DFT results

crystal; symmetry; functional; largest spin moment on one atom [μB]
Ba2IrNiO6; Fm-3m; rMGGAC; 1.788